Computed values

Compound, Symmetry, System, Theory, Result
Bi2Sb4SeTe8, -, "neutral Te-on-Bi antisite (next to 2 Se and 4 Te) in a sheet, 30-atom cell", DFT-r2SCAN, "z_max − z_min of the atomic positions 7.535 Å; avg. 1NN radial relaxation around the defect (+ outward, − inward) 0.033 Å; maximum host-atom displacement 0.499 Å"
CuFeBr3I, P1, -, DFT-HSE06, theoretical largest spacing between adjacent energy levels near the Fermi level 2.096 eV; theoretical energy separation between the highest filled and lowest empty states 2.096 eV; largest local magnetic moment (spin contribution) 3.955 Bohr magnetons